Relaxed structures from a DFT study of an O vacancy holding one H in amorphous In-W oxide (In:W = 14:1)

They can include metastable forms and reference structures, such as a clean host or a free molecule. Learned potentials proposed many of the starting structures, and made any amorphous part.

A periodic cell (In56O96W4), relaxed in r2SCAN:
156
Lattice="12.7954 0 0 0 12.7954 0 0 0 12.7954" pbc="T T T"
O 7.209 2.36 0.213
O 0.261 8.277 0.152
O 1.716 1.571 0.303
O 9.829 9.99 0.538
O 8.16 12.346 0.519
O 0.369 4.859 0.67
In 1.431 10.006 0.707
O 3.78 10.028 0.655
O 5.23 0.018 0.783
In 11.14 8.438 0.956
In 1.405 6.685 1.102
O 4.101 2.789 1.227
O 5.533 7.08 1.234
In 0.343 0.309 1.285
O 11.003 0.259 1.279
In 5.071 4.787 1.347
In 1.86 3.341 1.421
O 9.831 6.573 1.384
O 7.255 4.988 1.483
In 6.99 0.85 1.636
O 2.907 5.239 1.616
In 7.781 10.528 1.648
In 11.417 3.994 1.713
O 9.605 2.833 1.813
O 1.904 11.666 1.848
In 7.654 7.004 1.85
O 2.171 8.382 2.077
In 4.36 8.571 2.142
In 4.135 11.572 2.111
O 0.006 2.52 2.188
O 12.015 10.321 2.221
O 5.838 10.297 2.644
O 8.23 8.797 2.696
In 8.063 3.706 2.844
O 11.733 8.029 2.957
In 10.461 0.082 3.206
O 8.338 12.402 3.165
O 3.51 0.382 3.327
O 6.58 2.131 3.29
In 4.333 2.295 3.311
O 0.038 0.12 3.419
O 5.003 4.486 3.483
O 11.442 4.938 3.503
In 10.299 6.647 3.503
O 2.369 3.208 3.631
In 2.958 5.309 3.722
O 3.487 10.081 3.795
O 3.892 7.241 3.918
W 11.806 9.777 3.908
O 1.236 6.529 4.001
O 8.308 6.435 4.11
In 1.853 12.094 4.099
In 12.752 2.025 4.259
In 2.09 8.462 4.262
O 0.746 10.195 4.38
O 10.841 11.191 4.439
O 10.705 1.528 4.661
In 8.031 8.601 4.841
O 10.132 8.834 4.761
In 5.324 10.192 4.848
O 8.479 3.656 4.865
O 5.584 12.32 4.9
O 6.052 8.21 5.077
In 7.627 12.423 5.112
In 12.675 5.606 5.219
In 6.569 2.906 5.426
In 5.162 6.364 5.394
O 1.538 1.087 5.591
O 4.537 2.249 5.562
O 0.259 3.583 5.554
O 12.328 8.45 5.614
O 10.758 6.37 5.657
In 2.438 3.034 5.843
O 3.199 5 5.827
O 7.415 10.473 5.784
In 8.871 5.368 6.04
O 2.789 11.673 6.043
O 6.298 4.809 6.211
O 7.889 1.362 6.29
In 4.364 0.313 6.386
In 10.007 2.049 6.51
O 2.238 8.864 6.491
W 10.792 8.247 6.569
O 8.888 7.774 6.715
O 4.67 10.348 6.953
O 10.354 4.03 7.132
O 0.56 5.649 7.274
O 10.704 9.851 7.347
O 4.603 6.651 7.431
W 2.788 10.3 7.371
O 11.923 1.513 7.53
In 1.123 0.64 7.635
In 12.46 3.755 7.701
In 2.598 5.757 7.712
O 1.646 2.97 7.817
In 6.641 10.768 7.913
O 5.853 12.794 7.871
O 8.128 5.39 8.011
O 11.177 7.294 8.146
O 3.307 0.853 8.224
O 1.444 11.313 8.244
In 5.869 4.894 8.317
O 8.41 11.863 8.252
In 7.582 1.075 8.545
O 6.657 8.851 8.555
O 9.457 1.95 8.671
In 8.067 7.35 8.744
O 6.635 3.062 8.979
O 3.815 4.415 9.024
In 4.773 8.009 8.997
O 3.357 9.681 8.989
In 10.034 10.858 9.068
In 9.403 4.065 9.174
O 2.665 6.955 9.43
In 11.404 1.281 9.643
In 2.616 2.528 9.604
In 4.731 0.222 9.731
O 11.644 3.498 9.705
O 9.472 8.683 9.687
O 0.901 1.008 9.778
O 6.291 6.45 9.76
O 11.649 11.946 9.769
W 11.217 7.461 10.043
O 12.321 8.878 10.012
O 9.841 6.006 10.052
O 5.643 11.139 10.183
O 6.786 0.838 10.526
O 12.555 6.305 10.516
In 0.956 11.78 10.532
In 1.462 8.033 10.79
O 4.333 2.089 10.863
In 3.283 5.346 10.891
O 1.799 3.865 11.016
O 9.145 11.119 10.965
In 6.373 2.971 11.123
O 8.408 3.916 11.126
O 4.628 8.326 11.051
O 3.243 12.327 11.181
O 1.904 9.979 11.327
In 12.62 4.355 11.392
In 4.079 10.301 11.389
O 10.394 1.095 11.481
In 7.183 11.822 11.512
In 8.741 9.104 11.702
In 5.884 6.953 11.849
O 10.532 7.705 11.801
O 5.142 4.903 11.957
In 9.32 5.682 12.15
O 2.431 6.764 12.105
O 7.878 7.196 12.344
O 12.781 11.663 12.448
In 10.578 11.921 12.379
In 9.285 2.446 12.526
O 10.771 4.157 12.47
O 6.987 9.92 12.523
In 3.679 1.126 12.651

A periodic cell (HIn56O95W4, charge +1), relaxed in r2SCAN:
156
Lattice="12.7954 0 0 0 12.7954 0 0 0 12.7954" pbc="T T T"
O 8.293 0.398 0.221
O 1.662 1.501 0.285
O 0.302 8.152 0.306
O 6.606 2.814 0.374
In 1.593 9.817 0.649
O 9.874 10.211 0.586
O 3.813 10.008 0.673
O 5.255 12.716 0.7
O 0.46 4.576 0.783
In 11.183 8.633 0.908
O 11.141 0.208 1.141
In 0.401 0.143 1.231
In 1.482 6.491 1.164
O 4.036 2.55 1.316
In 5.332 4.36 1.272
O 5.715 6.962 1.323
O 7.867 5.046 1.353
O 10.011 6.912 1.369
In 6.806 1.112 1.526
In 1.948 3.181 1.533
O 3.082 5.106 1.606
In 11.587 3.585 1.724
O 9.544 2.513 1.889
In 7.781 7.087 1.94
In 7.95 10.558 1.861
O 2.35 8.223 2.04
O 1.629 11.408 1.952
In 4.475 8.457 2.104
In 4.223 11.485 2.122
O 0.057 2.091 2.471
In 9.944 0.514 2.728
O 5.839 10.152 2.682
O 7.964 12.461 2.844
O 8.401 8.837 2.892
In 8.868 4.245 3.017
O 11.674 8.76 2.97
O 3.248 0.251 3.09
O 10.914 4.829 3.186
O 10.248 11.201 3.314
In 4.253 2.017 3.398
O 5.238 4.287 3.432
In 10.557 6.937 3.442
O 6.407 1.745 3.51
O 2.474 3.215 3.629
In 3.195 5.258 3.68
O 1.191 6.417 3.804
O 3.419 10.093 3.831
O 8.54 6.318 3.946
O 12.521 12.164 3.852
O 3.952 7.237 3.996
W 11.665 10.42 4.063
In 2.044 8.384 4.182
In 1.901 11.796 4.154
O 0.688 9.978 4.439
In 12.513 1.621 4.528
O 10.454 1.353 4.59
In 5.304 10.158 4.838
O 5.258 12.287 4.826
In 7.257 12.748 4.824
O 8.515 3.675 4.972
In 8.222 8.857 4.997
O 10.423 9.054 5.044
In 6.417 3.209 5.105
O 6.242 8.292 5.093
O 0.132 3.534 5.428
In 0.099 5.658 5.388
O 1.46 0.975 5.481
O 10.905 6.385 5.478
In 5.219 6.595 5.536
O 4.416 2.269 5.587
O 7.4 10.739 5.637
H 11.405 10.948 5.649
In 2.309 3.025 5.756
O 3.05 5.032 5.793
In 8.988 5.47 6.079
O 7.664 1.457 6.226
O 6.326 4.969 6.189
O 12.684 7.983 6.225
O 2.711 11.699 6.182
In 9.728 2.17 6.371
In 4.33 0.354 6.473
O 2.389 8.814 6.487
O 8.942 7.687 6.638
W 11.015 8.163 6.707
O 4.687 10.354 6.922
O 10.366 4.049 7.101
O 11.891 1.409 7.363
O 0.603 5.487 7.41
W 2.847 10.239 7.413
O 4.604 6.636 7.507
In 1.134 0.5 7.58
In 12.416 3.608 7.636
O 10.951 9.713 7.574
O 1.601 2.794 7.725
In 2.641 5.693 7.773
In 6.685 10.793 7.813
O 5.829 12.757 7.896
O 8.206 5.385 8.083
O 10.895 7.04 8.237
O 8.414 11.87 8.247
O 3.28 0.77 8.283
In 5.899 4.896 8.307
O 1.44 11.189 8.315
O 6.611 8.854 8.414
In 7.529 1.111 8.478
O 9.417 1.96 8.565
In 8.039 7.385 8.669
O 6.601 3.081 8.966
O 3.813 4.337 9.022
O 3.462 9.681 9.04
In 4.799 7.971 9.107
In 9.968 10.802 9.07
In 9.448 4.045 9.245
In 11.4 1.202 9.486
O 2.753 6.904 9.486
In 2.547 2.455 9.562
O 0.844 0.903 9.699
O 11.61 3.44 9.652
O 9.376 8.643 9.696
In 4.728 0.174 9.77
O 6.325 6.446 9.772
O 12.431 8.605 9.807
O 11.587 11.837 9.868
W 11.121 7.397 10.118
O 5.697 11.163 10.32
O 9.916 5.875 10.403
O 6.754 0.911 10.497
In 1 11.659 10.482
O 12.499 6.265 10.728
In 1.397 7.862 10.793
O 4.242 2.033 10.862
O 1.72 3.82 10.928
In 3.267 5.243 10.919
O 9.085 11.145 10.965
In 6.288 2.986 11.071
O 8.405 3.727 11.198
O 4.79 8.321 11.163
O 3.174 12.241 11.176
O 1.95 9.806 11.31
O 10.584 1.142 11.377
In 12.545 4.261 11.395
In 4.098 10.26 11.379
In 7.21 11.986 11.607
O 10.594 8.082 11.741
In 8.709 9.196 11.771
O 5.146 4.868 11.938
In 5.964 6.851 11.911
O 2.419 6.658 12.136
In 10.735 11.949 12.133
In 9.21 5.503 12.422
O 7.947 7.274 12.378
O 0.055 11.491 12.4
In 9.267 2.247 12.487
In 3.63 1.025 12.629
O 10.764 3.991 12.61
O 7.125 10.205 12.776

A periodic cell (HIn56O95W4, charge +1), relaxed in HSE06:
156
Lattice="12.7954 0 0 0 12.7954 0 0 0 12.7954" pbc="T T T"
O 8.241 0.47 0.185
O 1.646 1.488 0.302
O 6.499 2.851 0.38
O 0.303 8.16 0.358
In 1.613 9.791 0.646
O 9.891 10.206 0.589
O 3.816 9.996 0.668
O 5.202 12.753 0.744
O 0.474 4.577 0.792
In 11.184 8.631 0.92
In 1.495 6.486 1.137
In 0.4 0.117 1.212
O 11.146 0.152 1.165
In 5.205 4.343 1.246
O 3.966 2.532 1.335
O 7.952 5.05 1.344
O 5.746 6.995 1.315
O 10.028 6.928 1.381
In 6.777 1.143 1.506
In 1.913 3.164 1.559
O 3.066 5.103 1.627
In 11.597 3.604 1.719
O 9.579 2.512 1.878
In 7.809 7.078 1.926
In 7.918 10.569 1.866
O 1.636 11.393 1.924
O 2.388 8.19 2.03
In 4.497 8.454 2.104
In 4.188 11.478 2.108
O 0.043 2.097 2.466
In 9.962 0.523 2.741
O 5.815 10.172 2.672
O 7.979 12.481 2.824
O 8.357 8.851 2.877
In 8.894 4.247 3.011
O 11.642 8.765 2.986
O 3.238 0.21 3.135
O 10.921 4.835 3.176
In 4.215 1.981 3.4
O 5.206 4.297 3.399
In 10.57 6.93 3.448
O 10.271 11.235 3.394
O 6.371 1.749 3.493
O 2.465 3.21 3.641
In 3.184 5.255 3.702
O 3.42 10.08 3.831
O 8.565 6.342 3.944
O 1.2 6.427 3.852
O 12.553 12.136 3.885
O 3.962 7.221 4.008
W 11.672 10.403 4.081
In 2.065 8.374 4.161
In 1.893 11.76 4.163
O 0.695 9.942 4.412
In 12.535 1.635 4.516
O 10.486 1.379 4.584
In 5.306 10.18 4.82
In 7.27 12.763 4.805
O 8.45 3.703 4.939
O 5.287 12.296 4.854
In 6.364 3.282 5.019
In 8.223 8.842 4.975
O 6.239 8.32 5.091
O 10.419 9.05 5.057
O 0.131 3.541 5.438
In 0.115 5.662 5.421
O 1.444 0.99 5.509
O 10.923 6.384 5.485
O 4.411 2.267 5.57
In 5.221 6.644 5.562
O 7.419 10.739 5.606
H 11.46 10.888 5.682
In 2.3 3.022 5.768
O 3.011 5.019 5.804
In 9.02 5.447 6.074
O 7.75 1.398 6.23
O 6.251 4.969 6.194
O 2.73 11.712 6.176
O 12.656 7.996 6.284
In 9.771 2.11 6.407
In 4.343 0.367 6.478
O 2.377 8.85 6.49
O 8.932 7.672 6.619
W 10.989 8.163 6.72
O 4.691 10.348 6.901
O 10.356 4.01 7.084
O 11.873 1.41 7.385
O 0.606 5.47 7.43
W 2.863 10.255 7.404
O 4.585 6.659 7.509
In 1.138 0.515 7.588
In 12.411 3.6 7.638
O 10.899 9.704 7.582
O 1.593 2.787 7.732
In 6.711 10.788 7.735
In 2.642 5.694 7.773
O 5.832 12.74 7.898
O 8.219 5.386 8.066
O 10.855 7.045 8.249
O 3.3 0.788 8.286
In 5.896 4.896 8.309
O 1.472 11.213 8.31
O 8.402 11.851 8.278
O 6.624 8.871 8.4
In 7.528 1.104 8.466
O 9.409 1.954 8.599
In 8.04 7.388 8.65
O 6.613 3.103 8.99
O 3.812 4.346 9.012
O 3.477 9.685 9.017
In 4.819 7.988 9.098
In 9.968 10.809 9.081
In 9.434 4.035 9.244
In 11.412 1.201 9.502
O 2.751 6.903 9.476
In 2.558 2.462 9.554
O 11.604 3.437 9.647
O 0.85 0.903 9.691
O 6.332 6.456 9.748
O 9.362 8.623 9.72
In 4.726 0.166 9.773
O 12.418 8.574 9.799
O 11.59 11.841 9.847
W 11.103 7.389 10.124
O 9.922 5.859 10.412
O 5.674 11.188 10.384
O 6.748 0.908 10.472
In 1.018 11.673 10.477
O 12.483 6.265 10.727
In 1.394 7.862 10.754
O 4.236 2.022 10.861
O 1.72 3.826 10.907
In 3.257 5.255 10.896
O 9.112 11.14 10.979
In 6.305 2.964 11.078
O 4.804 8.323 11.148
O 8.425 3.698 11.221
O 3.157 12.238 11.173
O 1.946 9.79 11.308
O 10.634 1.122 11.402
In 12.552 4.271 11.374
In 4.089 10.254 11.382
In 7.242 11.995 11.577
O 10.607 8.082 11.741
In 8.726 9.195 11.791
O 5.112 4.911 11.933
In 5.975 6.86 11.904
O 2.381 6.651 12.102
In 10.764 11.928 12.134
In 9.222 5.492 12.421
O 7.956 7.27 12.367
O 0.063 11.502 12.37
In 9.33 2.241 12.483
In 3.603 1.028 12.617
O 10.797 3.995 12.603
O 7.159 10.24 12.772

A periodic cell (HIn56O95W4, charge +1), relaxed in r2SCAN:
156
Lattice="12.7954 0 0 0 12.7954 0 0 0 12.7954" pbc="T T T"
O 7.148 10.2 0.024
O 8.328 0.296 0.215
O 0.273 8.064 0.165
O 1.685 1.49 0.348
O 6.689 2.707 0.322
In 1.414 9.834 0.578
O 9.947 10.121 0.615
O 0.389 4.676 0.706
O 5.3 12.718 0.74
In 11.157 8.417 0.825
O 3.559 10.204 0.754
In 1.459 6.527 1.147
O 11.089 0.223 1.165
O 4.051 2.574 1.324
In 5.465 4.27 1.283
O 9.899 6.763 1.339
O 5.628 7.023 1.327
In 0.343 0.299 1.391
O 7.677 5.021 1.362
In 6.902 1.063 1.544
In 1.918 3.253 1.496
In 11.49 3.715 1.645
O 2.991 5.132 1.63
In 8.122 10.573 1.809
O 9.409 2.459 1.877
In 7.675 7.088 1.935
O 12.651 10.385 2.008
O 2.204 8.317 2.07
In 4.33 8.45 2.074
In 4.375 11.511 2.203
O 0.036 2.351 2.363
O 5.711 10.018 2.749
In 10.011 0.543 2.84
O 3.07 0.17 2.86
O 11.658 8.309 2.911
O 8.383 8.836 2.878
O 8.045 12.4 2.9
In 8.71 4.158 2.99
O 10.758 4.708 3.234
In 4.176 1.928 3.367
O 5.233 4.281 3.419
In 10.386 6.752 3.442
O 6.352 1.683 3.492
O 10.501 11.292 3.548
O 0.218 12.625 3.455
O 2.466 3.183 3.64
W 11.81 10.092 3.567
In 3.184 5.259 3.679
O 8.383 6.277 3.932
O 1.205 6.451 3.861
O 3.191 10.204 3.936
O 3.906 7.297 3.987
In 1.998 8.408 4.278
In 12.698 1.792 4.42
In 1.935 11.953 4.392
O 10.634 1.446 4.593
O 0.46 10.109 4.648
O 5.116 12.278 4.76
In 7.164 12.737 4.83
O 10.441 9.106 4.941
In 5.19 10.11 4.886
O 8.448 3.635 4.963
In 8.158 8.888 4.971
In 6.355 3.228 5.078
O 6.184 8.284 5.176
In 0.058 5.756 5.426
O 0.204 3.635 5.452
O 10.82 6.389 5.479
O 1.593 1.117 5.583
O 4.442 2.237 5.552
In 5.124 6.583 5.585
O 7.304 10.746 5.625
In 2.379 3.088 5.821
O 3.17 5.084 5.795
In 8.899 5.452 6.071
O 12.635 8.014 6.131
O 7.76 1.376 6.216
O 6.319 4.98 6.179
In 9.824 2.158 6.391
O 2.653 11.726 6.37
In 4.28 0.365 6.533
O 2.365 8.799 6.518
H 12.539 11.909 6.526
O 8.914 7.766 6.597
W 10.962 8.257 6.599
O 4.664 10.365 6.949
O 10.3 4.095 7.117
In 0.773 0.195 7.439
O 11.842 1.654 7.401
O 0.537 5.66 7.434
O 10.932 9.777 7.522
W 2.839 10.18 7.519
O 4.586 6.59 7.573
In 12.425 3.738 7.664
O 1.755 3.304 7.813
In 6.685 10.768 7.81
In 2.604 5.532 7.851
O 5.841 12.731 7.869
O 8.148 5.441 8.068
O 10.862 7.121 8.172
O 3.318 0.836 8.339
In 5.911 4.907 8.323
O 8.418 11.823 8.297
In 7.552 1.082 8.444
O 6.579 8.857 8.469
O 1.484 10.978 8.5
O 9.42 1.949 8.606
In 8.026 7.42 8.657
O 6.672 3.082 8.927
O 3.935 4.328 9.148
O 3.552 9.61 9.095
In 10.016 10.805 9.11
In 9.382 4.047 9.211
In 4.793 7.901 9.181
O 0.818 0.884 9.512
In 11.39 1.287 9.517
In 2.519 2.415 9.535
O 2.724 6.835 9.512
O 11.593 3.49 9.67
O 9.367 8.681 9.673
In 4.746 0.193 9.78
O 6.333 6.449 9.836
O 12.363 8.651 9.854
W 11.09 7.39 10.029
O 11.617 11.842 10.017
O 9.861 5.878 10.324
O 5.656 11.178 10.39
O 6.777 0.901 10.472
In 1.053 11.731 10.528
O 12.484 6.262 10.618
In 1.371 7.82 10.778
O 4.247 2.026 10.902
In 6.261 2.975 11.025
O 1.713 3.76 10.97
In 3.264 5.187 10.982
O 9.122 11.128 11.013
O 8.356 3.746 11.176
O 4.772 8.356 11.244
O 3.152 12.267 11.185
O 1.903 9.784 11.288
O 10.6 1.179 11.418
In 12.527 4.297 11.382
In 4.03 10.273 11.41
In 7.218 11.968 11.592
O 10.498 7.965 11.709
In 8.697 9.17 11.758
O 5.163 4.824 12.004
In 5.899 6.834 11.952
O 2.474 6.677 12.153
In 10.767 11.975 12.17
In 9.128 5.517 12.347
O 7.881 7.277 12.403
In 9.184 2.235 12.472
O 0.292 11.637 12.545
O 10.673 4.015 12.562
In 3.651 1.024 12.667

A periodic cell (HIn56O95W4, charge +1), relaxed in HSE06:
156
Lattice="12.7954 0 0 0 12.7954 0 0 0 12.7954" pbc="T T T"
O 0.294 8.041 0.115
O 7.342 10.256 0.105
O 8.308 0.396 0.182
O 1.684 1.484 0.366
O 6.589 2.737 0.366
O 10.11 10.003 0.533
In 1.391 9.836 0.555
O 0.399 4.708 0.685
O 3.498 10.215 0.741
In 11.176 8.238 0.772
O 5.245 12.748 0.791
In 1.495 6.53 1.11
O 11.074 0.129 1.168
O 3.986 2.587 1.337
In 5.4 4.29 1.292
O 5.604 7.063 1.298
In 0.319 0.321 1.367
O 9.838 6.705 1.405
In 6.869 1.072 1.529
In 1.892 3.256 1.496
In 11.482 3.84 1.639
O 7.531 5.043 1.551
O 2.951 5.13 1.662
O 9.492 2.483 1.827
In 8.455 10.639 1.808
In 7.65 7.116 1.907
O 12.713 10.357 2.021
O 2.183 8.303 2.063
In 4.284 8.409 2.091
In 4.331 11.491 2.183
O 12.773 2.412 2.303
In 10.063 0.594 2.837
O 8.32 8.877 2.83
O 5.542 9.956 2.788
O 3.08 0.136 2.924
In 8.677 4.077 2.942
O 11.652 8.262 2.856
O 8.1 12.461 2.866
O 10.662 4.719 3.25
In 4.119 1.908 3.355
O 5.091 4.302 3.405
O 10.456 11.22 3.383
O 0.235 12.714 3.418
O 6.318 1.706 3.479
In 10.354 6.764 3.489
W 11.78 10.036 3.508
O 2.39 3.158 3.656
In 3.09 5.257 3.709
O 1.166 6.476 3.905
O 3.849 7.279 4.005
O 3.084 10.218 4.011
O 8.374 6.532 4.133
In 1.967 8.418 4.284
In 12.734 1.875 4.358
In 1.882 11.974 4.422
O 10.678 1.494 4.565
O 0.356 10.141 4.639
O 5.183 12.278 4.798
In 7.217 12.72 4.803
O 8.274 3.698 4.894
In 8.085 8.724 4.918
O 10.482 9.095 4.891
In 5.145 10.119 4.874
In 6.202 3.341 4.961
O 6.098 8.296 5.266
O 4.395 2.211 5.529
O 0.172 3.662 5.485
In 0.074 5.783 5.492
O 10.827 6.388 5.512
O 7.34 10.69 5.537
O 1.521 1.134 5.601
In 5.021 6.612 5.633
O 3.06 5.092 5.815
In 2.361 3.071 5.852
In 8.953 5.411 6.023
O 12.639 8.015 6.113
O 6.07 4.932 6.214
O 7.982 1.19 6.252
In 9.914 2.039 6.443
O 2.661 11.789 6.405
O 2.352 8.848 6.538
H 12.516 11.859 6.496
In 4.35 0.351 6.552
W 10.973 8.316 6.571
O 8.982 7.928 6.659
O 4.663 10.393 6.932
O 10.217 4.011 7.124
In 0.702 0.168 7.402
O 11.829 1.635 7.422
O 0.507 5.643 7.488
O 11.021 9.807 7.514
W 2.853 10.215 7.518
O 4.51 6.639 7.612
In 6.777 10.719 7.642
In 12.404 3.733 7.691
O 1.753 3.307 7.833
In 2.572 5.528 7.879
O 8.075 5.531 7.907
O 5.927 12.672 7.868
O 10.944 7.161 8.151
In 5.88 4.938 8.333
O 8.477 11.713 8.32
O 3.491 0.901 8.368
In 7.662 0.941 8.446
O 6.614 8.898 8.493
O 1.491 10.972 8.497
In 8.049 7.451 8.644
O 9.451 1.905 8.699
O 6.897 3.239 9.015
In 9.101 3.996 9.136
O 3.95 4.332 9.141
O 3.578 9.648 9.083
In 10.087 10.748 9.139
In 4.825 7.954 9.174
O 0.875 0.865 9.444
In 11.437 1.305 9.549
In 2.568 2.404 9.516
O 2.666 6.822 9.526
O 11.692 3.438 9.677
O 9.41 8.656 9.731
In 4.822 0.182 9.807
O 6.346 6.48 9.818
W 11.103 7.282 9.986
O 12.213 8.681 10.044
O 11.658 11.866 9.987
O 9.759 5.829 10.12
O 6.842 0.901 10.433
O 12.48 6.189 10.529
In 1.098 11.754 10.505
O 5.66 11.221 10.56
In 1.363 7.828 10.784
O 4.315 2.022 10.915
O 1.777 3.722 10.989
In 3.274 5.189 10.97
O 9.211 11.117 11.041
In 6.314 2.96 11.07
O 4.776 8.38 11.225
O 3.145 12.29 11.175
O 8.387 3.755 11.282
O 1.892 9.784 11.269
In 12.585 4.241 11.363
In 4.009 10.287 11.432
O 10.746 1.191 11.481
In 7.307 11.963 11.6
O 10.409 7.589 11.754
In 8.764 9.133 11.779
In 5.878 6.849 11.94
O 5.146 4.859 12.007
O 2.489 6.678 12.131
In 10.887 11.95 12.121
In 9.212 5.605 12.22
O 7.855 7.254 12.411
In 9.297 2.242 12.459
O 10.72 4.1 12.535
O 0.307 11.653 12.519
In 3.648 1.05 12.656

A periodic cell (HIn56O95W4, charge +1), relaxed in r2SCAN:
156
Lattice="12.7954 0 0 0 12.7954 0 0 0 12.7954" pbc="T T T"
O 8.351 0.328 0.069
O 0.276 8.111 0.149
O 1.696 1.496 0.313
O 6.536 2.747 0.341
O 0.428 4.781 0.647
In 1.393 9.888 0.611
O 9.909 10.077 0.621
O 5.392 12.752 0.675
In 11.149 8.392 0.843
O 3.562 10.232 0.789
In 1.496 6.59 1.109
O 10.984 0.233 1.252
In 0.249 0.391 1.303
O 3.998 2.621 1.302
In 5.393 4.327 1.275
O 9.943 6.681 1.323
O 5.612 7.042 1.321
In 1.929 3.274 1.441
O 7.664 5.005 1.36
In 7.038 1.136 1.537
O 2.988 5.165 1.625
In 11.594 3.961 1.667
In 8.003 10.475 1.791
O 9.083 2.296 1.923
In 7.659 7.041 1.942
O 2.186 8.347 2.091
In 4.319 8.471 2.107
O 12.616 10.338 2.052
In 4.518 11.556 2.16
O 0.033 2.455 2.26
O 5.769 10.001 2.722
O 7.963 12.309 2.74
O 3.249 0.201 2.873
O 11.679 8.214 2.919
O 8.425 8.764 2.865
In 9.934 0.489 2.992
In 8.648 4.074 2.985
In 4.245 2.028 3.344
O 10.677 4.663 3.275
O 0.352 12.731 3.348
O 5.178 4.284 3.433
O 6.39 1.72 3.503
In 10.345 6.726 3.464
O 2.429 3.174 3.64
W 11.801 10.004 3.613
O 10.569 11.263 3.627
In 3.131 5.257 3.687
O 1.206 6.455 3.928
O 3.242 10.187 3.924
O 8.355 6.244 3.957
O 3.886 7.279 3.986
In 0.001 1.858 4.313
In 2.01 8.419 4.294
In 2.018 11.996 4.303
O 10.757 1.63 4.542
O 0.449 10.15 4.678
O 5.276 12.254 4.787
O 10.436 9.015 4.934
In 5.235 10.102 4.888
In 7.321 12.699 4.85
H 9.097 0.119 4.985
O 8.475 3.612 4.983
In 8.153 8.814 4.965
O 6.175 8.228 5.088
In 6.391 3.13 5.199
O 0.245 3.637 5.462
In 0.071 5.75 5.498
O 10.824 6.339 5.5
In 5.151 6.524 5.535
O 1.573 1.07 5.558
O 4.408 2.235 5.561
O 7.309 10.638 5.662
In 2.401 3.081 5.833
O 3.166 5.074 5.82
In 8.931 5.399 6.088
O 6.308 4.942 6.215
O 12.631 7.963 6.174
O 7.496 1.565 6.347
In 9.703 2.106 6.294
O 2.752 11.761 6.279
In 4.398 0.362 6.5
O 2.294 8.852 6.516
O 8.914 7.72 6.61
W 10.948 8.21 6.628
O 4.647 10.29 6.954
O 10.337 3.982 7.098
O 11.968 1.384 7.461
O 0.599 5.508 7.495
O 4.598 6.661 7.536
O 10.918 9.759 7.502
W 2.817 10.248 7.471
In 1.186 0.562 7.624
In 12.411 3.582 7.626
O 1.64 2.879 7.788
In 2.642 5.694 7.817
In 6.723 10.758 7.795
O 5.831 12.675 7.92
O 8.194 5.397 8.084
O 10.861 7.076 8.178
O 3.328 0.839 8.306
In 5.893 4.915 8.339
O 8.439 11.838 8.278
O 1.446 11.234 8.354
In 7.527 1.101 8.478
O 6.599 8.86 8.467
O 9.449 1.889 8.568
In 8.016 7.387 8.652
O 6.655 3.124 9.002
O 3.827 4.363 9.071
In 4.784 7.994 9.143
O 3.414 9.673 9.082
In 10.014 10.797 9.109
In 9.414 3.982 9.213
In 11.43 1.188 9.526
O 2.736 6.925 9.508
In 2.568 2.487 9.626
O 11.596 3.434 9.651
O 9.366 8.639 9.665
In 4.722 0.168 9.791
O 0.887 0.945 9.755
O 6.306 6.47 9.803
O 12.364 8.621 9.815
W 11.088 7.364 10.047
O 11.627 11.792 10.012
O 9.902 5.826 10.352
O 5.636 11.15 10.384
O 6.732 0.885 10.457
O 12.504 6.264 10.638
In 1.032 11.75 10.557
In 1.357 7.877 10.791
O 4.249 2.034 10.898
O 1.735 3.846 11.007
In 3.268 5.279 10.96
O 9.11 11.102 11.003
In 6.293 2.952 11.076
O 8.426 3.662 11.215
O 4.779 8.397 11.201
O 3.167 12.273 11.214
In 12.52 4.283 11.34
O 1.884 9.841 11.305
O 10.78 1.144 11.477
In 4.025 10.294 11.456
In 7.181 11.953 11.591
O 10.515 7.969 11.705
In 8.691 9.146 11.741
In 5.893 6.88 11.938
O 5.136 4.888 11.973
O 2.536 6.788 12.146
In 10.696 11.939 12.244
In 9.11 5.458 12.36
O 7.89 7.242 12.397
In 9.344 2.179 12.504
O 10.705 3.971 12.611
O 0.231 11.636 12.578
In 3.684 1.032 12.687
O 7.104 10.139 12.761
